| compound | space group | case | functional | theoretical band-gap energy [eV] | lab value |
|---|---|---|---|---|---|
| zinc-blende ZnS | - | -1.2% equibiaxial strain in (001) | GW (G₀W₀@LDA) | 3.40 | unstrained ZnS (zinc blende, F-43m): band gap = 3.7 eV |
| Ba2 O6 Sn1 Ti1 | P4/mmm, no. 123 | at a pressure of 16 GPa | HSE06 | 3.38 | - |
| BaCaZr2O6 | P4/mmm | on the lattice of BaSrZr2O6 | r²SCAN0 | 5.90 | - |
| Hf1 O4 Zr1 | P-4m2, no. 115 | +1.6% axial strain along [001] at fixed cross-section | optB88-vdW | 4.26 | - |
| C1 Na2 Se1 Zn2 | P4mm, no. 99 | - | HSE06@PBE | 1.20 | - |
| Al1 In1 O4 Zn1 | R3m, no. 160 | - | PBE | 1.74 | - |
| rock-salt LiBr | - | - | GW (G₀W₀@PBE) | 7.44 | band gap = 7.6 eV (rock salt, mostly low-temperature values) |
| h-BN | P63/mmc | started as P63/mmc | rSCAN | 4.05 | band gap = 5.9 eV (hexagonal) |
| F1 N1 Sr2 | R-3m, no. 166 | - | PBE+D3(BJ) | 1.57 | - |
| N2 O1 Ti2 | Cmc21, no. 36 | - | PBE | 2.06 | - |
| Re2 Sn1 Te8 W1 | Pm, no. 6 | at a pressure of 6 GPa | LDA | 0.00 | - |
| Ga1 N5 Sc4 | C2/m, no. 12 | -2% equibiaxial strain in (100) | PBE | 0.35 | - |
| Hf1 Mo1 Na2 O6 | R3, no. 146 | - | PBE0@PBE | 4.32 | - |
| ScCu2GaO4 | P-3m1 | on the lattice of ScCu2InO4 | GW (G₀W₀@PBE) | 1.56 | - |
| Na1 Sb1 Se1 Te1 | P3m1, no. 156 | - | HSE06 | 0.60 | - |
| Fe2 Mg1 O8 Sb2 Sr2 | I4/mmm, no. 139 | - | r²SCAN+rVV10 | 0.00 | - |